Computed values

We ran r2SCAN+rVV10//rev-vdW-DF2 on bond scission in Mo(NH)(CO)4* to give Mo(CO)4* and NH* on a β-Mo2N(001) slab terminated by Mo and N atoms (remark: this method puts whole depositions too far uphill; a bond is so stretched that an adsorbate may be little more than its pieces; a ligand is bound by another atom than usual) and found that its surface reaction energy ΔE, each adsorbate in its own cell is -0.10 eV. When hydrogen interstitial (H_i) in a-InGaZnO4 quenched at a rate of 270 K/ps (q = -1, hydroxyl, d(O–Zn) = 2.03, 2.08 Å, d(O–Ga) = 2.04 Å, d(H···O) = 1.66 Å to the next O) is calculated with DFT (r2SCAN) (remark: a learned potential made the glass; this method's wavenumbers just missed their lab check), the harmonic O-H stretching frequency is 3157 cm-1, the O-H bond length is 0.991 Å and the Bader charge of H is 0.61 e. When the band of the antisymmetric C-H stretch of CH3 bonded to Si (6 modes per cell) at the reacting site after the step N-H* + SiMe3Cl → N-SiMe3* + HCl on β-Si3N4(0001) with 6.0 NH2 and 6.0 NH per nm² (1.5 nm² cell) is calculated with DFT (PBEsol) (remark: not checked against measurements; the product may have lower forms; rough, from few k-points), the IR intensity per cell summed over both in-plane directions is 43 km/mol. When gaseous Ni(iPr-amd) (name: (N,N'-diisopropylacetamidinato)nickel) is calculated with PBE0-D3(BJ)//ωB97X-D3(BJ) (remark: not checked against measurements), the first vertical ionization energy is 6.28 eV, the adiabatic IE is 6.10 eV and the electron affinity (vertical) is 0.32 eV. When an O atom (in ClMoO2; bonded to Mo) of the adsorbed product of the step MoO2Cl2 → MoO2Cl* + Cl* on adsorbate-free Pt(111) (surface coverage 0.94 nm⁻²) is calculated with PBEsol ΔSCF on r2SCAN+rVV10 geometries (remark: its lab check passed, but had no case like this; the program warned about the relaxation's electronic state; the product may have lower forms), the O 1s binding energy (referenced to the Fermi level, calibrated to one measured line) is 529.84 eV. When gaseous HfCl3(OSiMe3) (name: trichloro(trimethylsiloxo)hafnium) is calculated with binary-encounter-Bethe (BEB) theory on Hartree-Fock orbitals with an ωB97M-V threshold (remark: not checked against measurements; Hartree-Fock's electronic state may differ from DFT's), the total electron ionization (EI) cross-section maximum is 24.9 Å² and the E(σ_max) for electron-impact ionization is 74 eV. When gaseous Mo(MeCp) (name: (methylcyclopentadienyl)molybdenum) is calculated with CCSD(T)//ωB97X-D3(BJ) (remark: not checked against measurements), the electron affinity (vertical) is 0.93 eV, the EA (adiabatic) is 1.09 eV and the vertical detachment energy (VDE) of the anion is 1.23 eV. When the ligand transfer F* + Si(CH3)4 → CH3* + SiF(CH3)3, which hands CH3 to a top Al atom (originally bonded to 4 F and 2 O) on AlOF in the amorphous phase (surface unit cell of 1.39 nm²) is calculated with r2SCAN+rVV10 (remark: one site of one small amorphous model; the ligand ends on another atom; the starting site has a lower form), the change in zero-point energy from the separated reactants to the separated products is -0.01 eV. We ran hybrid DFT (HSE06) on a defect pair of a boron atom occupying a carbon lattice site and a boron atom occupying a carbon lattice site (B_C–B_C) in 4H-carborundum in P63mc, hexagonal (4H polytype, charge +1, spin 1/2, on the quasi-cubic site of C and the quasi-cubic site of C, about C1 symmetry, nucleus: Si with 2 C at 1.83 to 1.84 Å and 2 B at 1.97 to 1.98 Å, 1.98 Å from the atom with the most spin) (remark: probably depends on the cell's size; the isotropic part lacks core polarization) and found that its smallest-magnitude principal value of the ²⁹Si hyperfine tensor is 8.32 MHz, its intermediate-magnitude principal value of the ²⁹Si hyperfine tensor is 12.5 MHz and its largest-magnitude principal value of the ²⁹Si hyperfine tensor is 20.2 MHz. When an inhibitor layer of butanal (bound by butanal → C4H7O* + ½ H2) on clean molybdenum (110) surface (1.54 nm² surface unit cell) is calculated with RPBE//r2SCAN+rVV10 (remark: r2SCAN+rVV10 missed its lab check on layers' densities and losses), the stepwise reaction energy per added molecule for a coverage increase from 0 to 0.7 molecules/nm² is -0.83 eV, the stepwise reaction energy per added molecule for a coverage increase from 0.7 to 1.3 molecules/nm² is -0.77 eV, the stepwise reaction energy per added molecule for a coverage increase from 1.3 to 2 molecules/nm² is -0.81 eV, the stepwise reaction energy per added molecule for a coverage increase from 2 to 2.6 molecules/nm² is -0.69 eV, the stepwise reaction energy per added molecule for a coverage increase from 2.6 to 3.9 molecules/nm² is 0.47 eV and the stepwise reaction energy per added molecule for a coverage increase from 3.9 to 4.6 molecules/nm² is 0.20 eV. We ran transition-state theory on CCSD(T)//PBE0-D3(BJ) on the gas-phase reaction AlMe2(OiPr) + HF → AlMeF(OiPr) + CH4 (remark: not checked against measurements; the reactants first form a complex; the barrier from the reactants' complex may be much higher) and found that its log10 of the reaction frequency per molecule (s⁻¹) in 100 Pa of co-reactant at 200 °C is 3.9, its log10 of the reaction frequency per molecule (s⁻¹) in 100 Pa of co-reactant at 300 °C is 3.6 and its log10 of the reaction frequency per molecule (s⁻¹) in 100 Pa of co-reactant at 400 °C is 3.5. When a 6-atom Au cluster on bare Si(100), with buckled dimers (p(2×2)) (unreacted with the surface) is calculated with r2SCAN+rVV10 (remark: this method missed its lab check; a larger cell may hold a lower, longer shape; rests on an intact structure that is metastable against reacting with the surface), the energy of the heaped or upright form less the flat-lying form is 0.96 eV. When an isolated Cu adatom on Ru(0001) whose top layer contains W at a fraction of 1/4 is calculated with RPBE (remark: the same calculation in r2SCAN+rVV10 missed its lab check on metal adatoms; the added element's arrangement is assumed), the adatom adsorption energy, E_ads = E(slab+atom) − E(slab) − E(atom) is -2.913 eV. When the reaction C-H* + RuO4 → C-(RuO4·H)* at a full inhibitor layer of butyl(dimethylamino)dimethylsilane (bound by SiMe2(nBu)(NMe2) + H* → SiC6H15* + C2H7N; 0.7 per nm²) on methylated amorphous SiO2 (a model of SiOCH), with 2.8 Si-CH3 and 1.4 OH per nm² (1.45 nm² cell) is calculated with HSE06-D3(BJ)//r2SCAN+rVV10 (remark: not checked against measurements; one patch of a glass that a learned potential made; the slab may have a lower form), the transition-state level, with the zero of energy at the separated reactants is 0.80 eV, the ETS − EIS, with the adsorbed state as initial state (IS) is 1.31 eV, the TS energy on the inhibited surface relative to that on the uninhibited surface, each at its best site is 0.20 eV and the E(adsorbed products) − E(separated reactants) is -1.56 eV. We ran transition-state theory on ωB97M-V//r2SCAN+rVV10 on the reaction O-H* + Hf(NMe2)4 → O-Hf(NMe2)3* + HNMe2 (Hf(NMe2)4 = tetrakis(dimethylamido)hafnium) at a full inhibitor layer of bis(dimethylamino)dimethylsilane (bound by SiMe2(NMe2)2 + H* → SiC4H12N* + C2H7N; 1.8 per nm²) on a-Al2O3 slab with 7.2 surface OH per nm² (surface cell area 1.11 nm², p = 10 Pa) (remark: not checked against measurements; one patch of a glass that a learned potential made; the slab has a lower form; the top may be a constrained point on the way into the layer; with estimated vibrations) and found that its Arrhenius activation energy Ea with the adsorbed state as initial state, T = 250 °C is 0.15 eV, its log10 of the surface reaction rate constant relative to the adsorbed state, k in s⁻¹, T = 250 °C is 6.7, its decadic logarithm of the reverse reaction rate constant, k in s⁻¹, at 250 °C is 3.8 and its decadic logarithm of the reaction probability per incident molecule at 250 °C is -6.6. We ran DFT (r2SCAN) on H interstitial in amorphous In-Ga-O (In:Ga = 1:1) (180-atom supercell, sample 1, EF at the CBM, referenced to ½H2) (remark: a learned potential made the glass; not checked against measurements; includes a lasting rearrangement of the glass) and found that its formation energy of a hydroxyl with two nearby trapped electrons at the most stable site in charge state -1 is 0.51 eV. We ran r2SCAN+rVV10 on t-KNbO3(001) (space group P4mm) between Co-terminated CoAl(001) electrodes in short circuit (17 cation layers, NbO2-terminated, CsCl-type CoAl strained to match the film, abrupt interfaces, single domain, layers numbered from the interface the polarization points away from) (remark: not checked against measurements) and found that its DOS(EF) of cation plane 13 is 0.0071 per eV per cation, its DOS(EF) of cation plane 14 is 0.00032 per eV per cation, its DOS(EF) of cation plane 15 is 0.029 per eV per cation, its DOS(EF) of cation plane 16 is 0.0023 per eV per cation and its DOS(EF) of cation plane 17 is 0.091 per eV per cation. When gaseous HfCp2⁻ (quartet, anion of: bis(cyclopentadienyl)hafnium) is calculated with B2GP-PLYP-D3(BJ)//ωB97X-D3(BJ) (remark: more diffuse functions might bind the anion more), the Eel(doublet) − Eel(quartet) is 0.08 eV. We ran r2SCAN ΔSCF on r2SCAN+rVV10 geometries on a surface Hf atom (bonded to 6 O, and to O of the adsorbate; 1.5 Å below the adsorbate-free surface's top heavy atom) beside intact adsorbed AlMe2(OiPr) on monoclinic HfO2(-111) hydroxylated to 2.3 bridged and 2.3 terminal OH groups/nm² (surface coverage 0.76 nm⁻²) (remark: its lab check passed, but had no case like this; less sure for a transition metal in a compound) and found that its binding energy offset of the hafnium 4f7/2 photoemission peak from the substrate's own peak is 0.14 eV, its Hf 4f7/2 CLS in the initial-state approximation, relative to the substrate peak is 0.04 eV and its ΔBE_final(Hf 4f7/2) vs. substrate peak is 0.10 eV. When an O atom (bonded to 2 In and 1 Zn; to 3 In and 1 Zn without the defect; 2.69 Å from the defect) at an O vacancy (charge +2; the missing O was bonded to 1 In, 1 Ga and 2 Zn; nearest metals Ga at 1.9 Å, In at 2.4 Å, Zn at 2.4 Å, Zn at 2.9 Å and Zn at 3.0 Å) in amorphous 3:1:2 indium-gallium-zinc oxide is calculated with DFT (r2SCAN) (remark: not checked against measurements; a learned potential made the glass; includes a lasting rearrangement of the glass; without the cell's charged background, about 0.2 eV higher per unit of positive charge; with the core hole its sign may differ), the ΔEB(O 1s, initial state) with respect to the pristine-film O average is -0.16 eV and the O 1s BE shift (initial state only, same atom, defective minus pristine) is -0.11 eV. When a shorted capacitor of wurtzite AlN (0001) between W(110) electrodes (6 cation planes thick, bcc W strained to fit the film, abrupt single-domain model) is calculated with r2SCAN+rVV10 (remark: not checked against measurements; the film is so thin that its interfaces distort its middle), the P⊥ (E = 0, mid-film structure, vs. layered hexagonal) is 138.1 μC/cm2, the displacement field D in the middle of the film is 141.1 μC/cm2 and the out-of-plane strain at the film center relative to bulk with the same in-plane lattice parameters is 0.3 %. When gaseous MoCl(NMe2)⁻ (sextet, anion of: chloro(dimethylamido)molybdenum) is calculated with ωB97X-D3(BJ) (remark: a ground state's spin is unsure), the zero-point energy is 2.182 eV. We ran RPBE on rescaled r2SCAN geometries on a suspended (110)-oriented film, 1.9 nm in thickness, of cubic ruthenium monoaluminide (RuAl) in Pm-3m, cubic ([1-10] transport, 9 ML slab, 300 K) (remark: not checked against measurements; functionals differ widely on its moments) and found that its ballistic Landauer conductance per unit width at μ − EF = -0.2 eV is 24.5 G₀/nm, its ballistic Landauer conductance per unit width at μ − EF = -0.1 eV is 23.5 G₀/nm, its ballistic Landauer conductance per unit width at μ − EF = +0.1 eV is 20.0 G₀/nm and its ballistic Landauer conductance per unit width at μ − EF = +0.2 eV is 17.0 G₀/nm. When an O atom (bonded to 1 In and 3 Zn; 3.17 Å from the defect) at interstitial H (charge -1; as H on metal; nearest metals Zn at 1.7 Å, Zn at 1.7 Å, In at 2.7 Å, In at 3.0 Å and Zn at 3.0 Å) in indium zinc oxide (amorphous, 1 In per 5 Zn) is calculated with DFT (r2SCAN) (remark: such values missed their lab check; a learned potential made the glass; usually not the lowest form at this charge), the ¹⁷O quadrupole coupling C_Q (eQV_zz/h) is -0.50 MHz and the electric-field-gradient (EFG) asymmetry η is 0.68. When gas-phase negative ion formation via e⁻ + SnFCl3 → SnCl3⁻ + F is calculated with ωB97M-V//ωB97X-D3(BJ) (remark: not checked against measurements), the reaction threshold energy from thermochemistry at 0 K is 0.51 eV. We ran ωB97M(2)//PBE0-D3(BJ) on the gas-phase reaction AsH2(OSiMe3) → AsH + SiMe3(OH) (remark: not checked against measurements; the products need a change of spin) and found that its single-step enthalpy barrier at 298 K is 216.8 kJ mol⁻¹. When gaseous Zn(CH2tBu)Cl (name: chloro(neopentyl)zinc) is calculated with ωB97X-D3(BJ), the Hirshfeld charge of the zinc atom is 0.48 e, the Hirshfeld charge on the neopentyl ligand is -0.15 e and the Hirshfeld charge of the chlorine atom is -0.33 e. We ran PBEsol ΔSCF on HSE06 geometries on a Si atom (bonded to 1 H at 1.48 Å and 3 Si at 2.36 to 2.41 Å; 0.5 Å into the Si from the Si/SiO2 interface at the channel's lower face) in a stack of HfO2/nitrided SiO2 on Si(001) (remark: atoms' shifts narrowly missed their lab check; one small model of the interface; the frozen core made Si's shifts 12% too large in test molecules) and found that its Si 2p XPS peak shift towards higher binding energy from the average position inside the elemental silicon is 0.13 eV, its Si 2p binding-energy shift in the initial-state approximation, referenced to the mean line inside the silicon is -0.07 eV and its screening contribution to the Si 2p binding energy shift relative to the average in the interior of the Si layer is 0.20 eV. We ran LDA on r2SCAN+rVV10 geometries on a free-standing (100) film of 6 cation layers cut from polar orthorhombic (Pca21) ZrO2 (polar axis c, 1×2 cell, bare, doped with 1 Ti for Zr per 51 Å² cell, dopants in the outermost cation layer) (remark: not checked against measurements) and found that its E_sol (from rutile TiO2, releasing m-ZrO2) is -0.774 eV per Ti and its change in vacuum-level offset upon doping (face nearer the dopants minus far face) is 0.78 eV. We ran harmonic transition-state theory on optB88-vdW//rev-vdW-DF2 on the reaction Ti(N(CH3)2)2(Cp)* → Ti(N(CH3)2)2* + (Cp)* on Si-terminated C54-TiSi2(111) (remark: the same calculation in rev-vdW-DF2 missed its lab check on barriers; the barrier may be too low, as DFT didn't follow the whole path; DFT didn't follow the whole path) and found that its base-10 logarithm of the forward reaction rate constant in s⁻¹ at 200 °C is 1.1, its base-10 logarithm of the forward reaction rate constant in s⁻¹ at 300 °C is 3.4 and its base-10 logarithm of the forward reaction rate constant in s⁻¹ at 400 °C is 5.0. When Hf0.5Zr0.5O2:Mg (Pca2₁, 3.12% cation-site substitution, 1.56% of O sites vacant for charge balance) ((111) growth plane, 0% biaxial strain, disorder represented by a single quasi-random Zr16Hf15MgO63 supercell) is calculated with r2SCAN+rVV10, the average volume per cation is 33.54 Å³, the average anion off-centering along the polar direction, relative to the fluorite sites is 0.272 Å and the average in-plane normal stress, (σ1 + σ2)/2, tension positive is 0.4 GPa. When a silicon vacancy (V_Si) in orthorhombic disilicon dinitride oxide (Si2N2O) in Cmc21, orthorhombic (total magnetic moment 1 μB for q = -1 and 0 μB for q = -2, metastable configuration at q = -2) is calculated with HISS (remark: one charge is never the lowest (negative U); from an extrapolated curve; such barriers missed their lab check, and real ones can be far lower), the classical hole-capture energy barrier from the crossing of the configuration-coordinate curves, initial charge -2 is 0.83 eV.